| crystal | system | theory | remark | mean initial-state O 1s binding-energy shift (relative to the same atoms without the defect) [eV] |
|---|---|---|---|---|
| a-InGaZnO4 (cooling rate 270 K/ps) | 10 O atoms (those within 4 Å of the defect) at an O vacancy (charge 0; the missing O was bonded to 1 In and 2 Ga; nearest metals Ga at 1.4 Å, Ga at 1.5 Å, In at 2.3 Å, In at 3.3 Å and In at 3.7 Å) | DFT-r2SCAN | not checked against measurements; a learned potential made the glass; includes a lasting rearrangement of the glass | 0.21 |